First-principles data

## KNH2SO3 (011) (space group #57), outermost layer H, subsurface N, H (out of HO), O (out of HO), O, S, O and 2 K
r2SCAN meta-GGA results
vertical relaxation of surface hydrogen (negative towards the centre of the slab): -0.05 Å

## HfMoSi (101) (space group #62), outermost layer HfSi, subsurface Hf
r2SCAN meta-GGA results
vertical relaxation of surface hafnium (negative towards the centre of the slab): -0.19 Å
vertical relaxation of surface silicon (negative towards the centre of the slab): 0.03 Å

## Sc3InS (101) (space group #62), outermost layer 2 Sc, subsurface S
r2SCAN meta-GGA results
vertical relaxation of surface scandium (negative towards the centre of the slab): -0.22 Å

## K2Co(CO3)2·4H2O (space group P21/c), (100) surface, ending in H over O
r2SCAN+U+rVV10 results
vertical relaxation of surface hydrogen (negative towards the centre of the slab): -0.02 Å

## beta1-Cu3Al (space group Fm-3m), (110) surface, ending in Cu3Al over Cu3Al
r2SCAN meta-GGA results
vertical relaxation of surface copper (negative towards the centre of the slab): -0.06 Å
vertical relaxation of surface aluminum (negative towards the centre of the slab): 0.11 Å

## Ca3Al2Si2 (001) (space group #71), outermost layer Ca, subsurface Si
r2SCAN meta-GGA results
vertical relaxation of surface calcium (negative towards the centre of the slab): -0.05 Å

## CaSb2O4 (401) (space group #12), outermost layer Sb (out of CaSb), subsurface O (out of SbO2), O, SbO (out of SbO2), Ca (out of CaSb) and O
r2SCAN+rVV10 results
vertical relaxation of surface antimony (negative towards the centre of the slab): 0.06 Å

## rock-salt YN (110) (space group #225), outermost layer half a layer of YN, subsurface YN
r2SCAN meta-GGA results
vertical relaxation of surface yttrium (negative towards the centre of the slab): -0.21 Å
vertical relaxation of surface nitrogen (negative towards the centre of the slab): -0.25 Å

## Ba2PtZn2 (space group C2/m), (001) surface, ending in Ba over Zn
r2SCAN meta-GGA results
vertical relaxation of surface barium (negative towards the centre of the slab): 0.03 Å

## LaCuOTe (001) (space group #129), outermost layer half a layer of Cu, subsurface Te
r2SCAN meta-GGA results
vertical relaxation of surface copper (negative towards the centre of the slab): -0.97 Å

## rock-salt CrN (111), outermost layer half a layer of Cr, subsurface N
r2SCAN meta-GGA results
vertical relaxation of surface chromium (negative towards the centre of the slab): -0.33 Å

## Mn2Ir (space group Cmcm), (001) surface, ending in Mn2Ir over Mn2Ir
r2SCAN meta-GGA results
vertical relaxation of surface manganese (negative towards the centre of the slab): 0.08 Å
vertical relaxation of surface iridium (negative towards the centre of the slab): -0.16 Å